{"formula": "N3NaZr2", "sg": "No. 164", "xc": "r2SCAN", "net spin moment [μB per atom]": 0.0}
{"formula": "BiF4Tl", "sg": "No. 123", "xc": "r2SCAN", "net spin moment [μB per atom]": 0.0}
{"formula": "DyPtGe", "sg": "Pnma", "xc": "r2SCAN", "remark": "4f moments left out", "net spin moment [μB per atom]": 0.0}
{"formula": "MoNbSe2Te2", "sg": "No. 187", "xc": "rev-vdW-DF2", "net spin moment [μB per atom]": 0.0}
{"formula": "Li3Cu2In5O10", "sg": "P2/m", "xc": "r2SCAN", "net spin moment [μB per atom]": 0.0}
{"formula": "SrHg2Tl2", "sg": "I4/mmm", "xc": "r2SCAN", "net spin moment [μB per atom]": 0.0}
{"formula": "Hg2Tl", "sg": "No. 180", "xc": "r2SCAN", "net spin moment [μB per atom]": 0.0}
{"formula": "CuHoS2", "sg": "No. 156", "xc": "r2SCAN+rVV10", "remark": "4f moments left out", "net spin moment [μB per atom]": 0.0}
{"formula": "NaPt3O4", "sg": "Pm-3n", "xc": "r2SCAN", "net spin moment [μB per atom]": 0.0}
{"formula": "AsBeK", "sg": "No. 12", "xc": "HSE06", "net spin moment [μB per atom]": 0.0}
{"formula": "MgO4Rb2Si", "sg": "No. 82", "xc": "LDA", "net spin moment [μB per atom]": 0.0}
{"formula": "Li4Zn3Ge", "sg": "P-4m2", "xc": "PBEsol", "net spin moment [μB per atom]": 0.0}
{"formula": "CuGaZr6", "sg": "No. 200", "xc": "r2SCAN", "net spin moment [μB per atom]": 0.0}
{"formula": "Pa3P4", "sg": "I-43d", "xc": "r2SCAN", "remark": "the magnetic order is undecided", "net spin moment [μB per atom]": 0.0}
{"formula": "Sc2N", "sg": "P-3m1", "xc": "r2SCAN", "net spin moment [μB per atom]": 0.0}
{"formula": "BeNi2Si", "sg": "No. 225", "xc": "PBE", "net spin moment [μB per atom]": 0.0}
{"formula": "PbICl", "sg": "Cmcm", "xc": "rev-vdW-DF2", "net spin moment [μB per atom]": 0.0}
{"formula": "Sc5Si6Zr5", "sg": "No. 38", "xc": "r2SCAN", "net spin moment [μB per atom]": 0.0}
{"formula": "LiNdTi2O6", "sg": "Pbcm", "xc": "r2SCAN", "remark": "4f moments left out", "net spin moment [μB per atom]": 0.0}
{"formula": "Sc2Zr2MoTc7", "sg": "P3m1", "xc": "r2SCAN", "net spin moment [μB per atom]": 0.0}
{"formula": "SbSeY", "sg": "No. 129", "xc": "rev-vdW-DF2", "net spin moment [μB per atom]": 0.0}
{"formula": "C2ScV", "sg": "No. 194", "xc": "r2SCAN", "net spin moment [μB per atom]": 0.0}
{"formula": "CsF3Sc", "sg": "No. 194", "xc": "r2SCAN+rVV10", "net spin moment [μB per atom]": 0.0}
{"formula": "Be2Cl6Mg", "sg": "No. 14", "xc": "r2SCAN+rVV10", "net spin moment [μB per atom]": 0.0}